Computed values

With DFT (PBEsol), we obtain for LiAgSe (space group Cmme) (remark: without LO-TO splitting) a highest Γ-point phonon frequency of 364 cm⁻¹. With DFT (PBEsol), we obtain for TaMoRh6 (space group P-6m2, no. 187) (remark: without LO-TO splitting) a highest Γ-point phonon frequency of 252 cm⁻¹. With PET-OMat-S (machine-learned potential), we obtain for CaIrAl3 (space group I4mm, no. 107) (remark: without LO-TO splitting) a highest Γ-point phonon frequency of 341 cm⁻¹. Calculations on diplatinum silicide (space group Fm-3m, no. 225) with DFT-LDA (remark: without LO-TO splitting) yield a highest Γ-point phonon frequency of 339 cm⁻¹. With DFT (PBEsol), we obtain for MgCd4S5 (space group I-4, no. 82) (remark: without LO-TO splitting) a highest Γ-point phonon frequency of 337 cm⁻¹. Calculations on MgZn2O3 (space group I4/mmm) (+0.8% biaxial strain in the (001) plane) with DFT (PBEsol) (remark: without LO-TO splitting) yield a highest Γ-point phonon frequency of 520 cm⁻¹. With DFT-LDA, we obtain for zinc silicon nitride (space group I-42d, no. 122) (+3% biaxial strain in the (110) plane) (remark: without LO-TO splitting) a highest Γ-point phonon frequency of 844 cm⁻¹. With PET-OMAD-S (machine-learned potential), we obtain for Hf3ZrN (space group Pm-3m) (remark: without LO-TO splitting) a highest Γ-point phonon frequency of 514 cm⁻¹. With DFT (PBEsol), we obtain for Cs2LaAgI6 (space group P-3m1, no. 164) (remark: without LO-TO splitting) a highest Γ-point phonon frequency of 151 cm⁻¹. Calculations on Ru2CuAl9 (space group P-3m1, no. 164) with HSE12s (remark: without LO-TO splitting) yield a highest Γ-point phonon frequency of 425 cm⁻¹. Calculations on AgCr4NiTe8 (space group F-43m) with DFT (PBEsol) (remark: without LO-TO splitting) yield a highest Γ-point phonon frequency of 239 cm⁻¹. With r2SCAN meta-GGA, we obtain for Ti6IrBi (space group Pm-3, no. 200) (+1.5% biaxial strain in the (001) plane) (remark: without LO-TO splitting) a highest Γ-point phonon frequency of 314 cm⁻¹. Calculations on Ag2LaPtGa (space group I4mm, no. 107) with PET-MAD-S 1.6 (machine-learned potential) (remark: without LO-TO splitting) yield a highest Γ-point phonon frequency of 234 cm⁻¹. Calculations on BAl2N3 (space group Cc) (-2% biaxial strain in the (100) plane) with r2SCAN meta-GGA (remark: without LO-TO splitting) yield a highest Γ-point phonon frequency of 898 cm⁻¹. Calculations on Ag2VPO6 (space group C2/m, no. 12) (+1% biaxial strain in the (010) plane) with r2SCAN meta-GGA (remark: without LO-TO splitting) yield a highest Γ-point phonon frequency of 1058 cm⁻¹. With HSE06 hybrid DFT, we obtain for Al2GeS (space group I-42d) (remark: without LO-TO splitting) a highest Γ-point phonon frequency of 402 cm⁻¹.